tetragonal Rh3IrZn2 (P4/mmm, No. 123)
functional: r²SCAN
energy of formation: -0.24 eV/atom

trigonal TlMnPuBr6 (P-31c, No. 163)
functional: r²SCAN+U
computed band gap: 1.97 eV

triclinic K2MnInBr6 (P-1, No. 2)
functional: r²SCAN+U+rVV10
computed least direct gap: 0.79 eV

orthorhombic LaY5Al6 (Immm, No. 71)
functional: r²SCAN
interband ε2 (0.5 eV): 6.3
interband ε2 (0.75 eV): 12
interband ε2 (1 eV): 22
interband ε2 (1.25 eV): 33
interband ε2 (1.5 eV): 42
interband ε2 (2 eV): 30

tetragonal RbK2Mn2F7 (I4/mmm, No. 139)
functional: r²SCAN+U
mean spins with what they induce (Mn): 5 μB

tetragonal ScMgRh4Ga2 (P4/mmm, No. 123)
functional: r²SCAN
volume: 14.3 Å³/atom

tetragonal FeNiAl2 (P4/mmm, No. 123)
functional: r²SCAN
plasma frequency: 3.53 eV
rms Fermi velocity: 3.26 ×10⁵ m/s
resistivity times mean free path: 14.4 ×10⁻¹⁶ Ω m²
lowest plasma frequency: 2.58 eV
highest plasma frequency: 3.92 eV
resistivity times mean free path along best axis: 11.5 ×10⁻¹⁶ Ω m²

orthorhombic ordered BaIn0.5Ga0.5 (Amm2, No. 38)
functional: r²SCAN
mean Bader basin volume (Ba): 34.1 Å³
mean Bader basin volume (In): 43.9 Å³
mean Bader basin volume (Ga): 38.6 Å³

rhombohedral Ti3Nb3Sn2 (R32, No. 155)
functional: r²SCAN
field gradient Vzz (Ti): -1.51 ×10²¹ V/m²
field gradient's asymmetry (Ti): 0.03
quadrupole coupling size (Ti): 9.04 MHz
highest NQR line (Ti): 1.94 MHz
field gradient Vzz (Nb): 7.54 ×10²¹ V/m²
field gradient's asymmetry (Nb): 0.02

trigonal Sr3Fe2PtO9 (P-3m1, No. 164)
functional: r²SCAN+U
permittivity at 633 nm (ε1): 5.0
permittivity at 633 nm (ε2): 5.8

orthorhombic SrCaCuGa (Amm2, No. 38)
functional: r²SCAN
states at the Fermi level: 0.70 per eV per atom

tetragonal Zr2AgGe2 (P4/mbm, No. 127)
functional: r²SCAN
field gradient Vzz (Ge): -9.88 ×10²¹ V/m²
field gradient's asymmetry (Ge): 0.42
quadrupole coupling size (Ge): 46.8 MHz
highest NQR line (Ge): 7.70 MHz

monoclinic CsYCoCl6 (C2, No. 5)
functional: r²SCAN+U+rVV10
mean spins with what they induce (Co): 3 μB

orthorhombic copper germanide (Imm2, No. 44)
functional: r²SCAN
energy of formation: 0.08 eV/atom

Hf3Zr3IrBi2 (P-62m)
functional: r²SCAN
mean Bader charge (Hf): 1.09 e
mean Bader charge (Zr): 1.03 e
mean Bader charge (Ir): -2.95 e
mean Bader charge (Bi): -1.70 e

rhombohedral Ba7Ge(BO3)6 (R-3, No. 148)
functional: r²SCAN
nearest neighbours (B–O): 1.37 Å
nearest neighbours (Ge–O): 1.92 Å
nearest neighbours (Ba–O): 2.63 Å